Computed values

compound	symmetry	case	method	remark	surface formation energy [J/m²]	lab value
Ti2FeNiSn2 (101) surface	P-4m2	-	r²SCAN	-	1.7	-
DyS2	P21/c	(10-2) surface	r2SCAN+rVV10	-	0.9	-
Ta2MoC3	P63/mmc	(10-10) surface	r²SCAN	-	2.3	-
SrGeO3 (210) surface	Pm-3m	-	r²SCAN	-	1.1	-
Ti2NbH7	P-3m1	(10-11) surface	r²SCAN	-	0.8	-
YRh2In	Fm-3m	(110) surface	r²SCAN	-	1.4	-
V(OH)F (01-18) surface	R3m	-	r2SCAN+rVV10	may be polar	0.8	-
Rb2BrCl5 (110) surface	P21/m	-	r2SCAN+rVV10	-	0.2	-
CsCuGeSe3 (100) surface	P2221	-	r²SCAN	-	0.2	-
ω-Zr (20-21) surface	-	-	r2SCAN+D4	-	1.9	Zr (α (hcp), P63/mmc): mean surface energy 1.9 J/m²
Ba3Au4Al4 (101) surface	Immm	-	r²SCAN	-	0.8	-
Hf3Mo4S14 (11-24) surface	P312	-	r2SCAN+rVV10	-	0.9	-
Ni3Ge (30-31) surface	P63/mmc	treated as non-magnetic	r²SCAN	-	1.9	-
1T-ZrTe2 (0001) surface	-	-	r2SCAN+D4	-	0.1	-
kesterite-type Cu2ZnGeS4 (112) surface	-	-	r²SCAN	may be polar	0.6	-
Cs2MgTiSi2 (001) surface	P-4m2	-	r²SCAN	-	0.1	-
TiCoB4 (041) surface	Pbam	treated as non-magnetic	r²SCAN	-	2.0	-
NF3 (0001) surface	P-3	-	r2SCAN+rVV10	-	0.1	-
(C2H6)(CH4)(HCl)2(PBrF2)	P1	(011) face	r2SCAN+rVV10	perhaps lowered by a distortion	0.1	-
PaOs3B (11-22) surface	P-6m2	-	r2SCAN+rVV10	-	2.4	-
YTcRu (011) surface	Ima2	-	r²SCAN	-	2.0	-
OsSi2 (211) surface	Cmce	-	r²SCAN	-	2.1	-
B2AsP (112) surface	P-4m2	-	r2SCAN+rVV10	-	2.0	-
Rb2CuVO4	Pmn21	(120) surface	r²SCAN	perhaps lowered by a distortion	0.2	-